First-principles data

Kr–Sr pair (neutral atoms, isolated), vs. Ecm, classical scattering on the repulsive part of V(r), lowest state found
functional: scalar-relativistic ωB97M-V
remark: not checked against measurements
momentum-transfer cross section (at 100 eV): 5.32 Å²
momentum-transfer cross section (at 300 eV): 3.07 Å²
momentum-transfer cross section (at 1000 eV): 1.55 Å²
momentum-transfer cross section (at 3000 eV): 0.812 Å²

Y–La pair (neutral atoms, isolated), vs. Ecm, classical scattering on the repulsive part of V(r), lowest state found
functional: scalar-relativistic MP2
remark: not checked against measurements
momentum-transfer cross section (at 100 eV): 5.75 Å²
momentum-transfer cross section (at 300 eV): 3.59 Å²
momentum-transfer cross section (at 1000 eV): 1.92 Å²
momentum-transfer cross section (at 3000 eV): 1.03 Å²

an isolated pair of neutral Na and Sn atoms, lowest electronic state found, classical scattering by the repulsive part of the potential, by centre-of-mass energy
functional: scalar-relativistic ωB97M-V
remark: not checked against measurements
momentum-transfer cross section (at 100 eV): 3.62 Å²
momentum-transfer cross section (at 300 eV): 2.18 Å²
momentum-transfer cross section (at 1000 eV): 1.06 Å²
momentum-transfer cross section (at 3000 eV): 0.502 Å²

an isolated pair of neutral Be and Sn atoms, lowest electronic state found, classical scattering by the repulsive part of the potential, by centre-of-mass energy
functional: scalar-relativistic Hartree-Fock
remark: not checked against measurements
momentum-transfer cross section (at 100 eV): 2.52 Å²
momentum-transfer cross section (at 300 eV): 1.37 Å²
momentum-transfer cross section (at 1000 eV): 0.594 Å²
momentum-transfer cross section (at 3000 eV): 0.245 Å²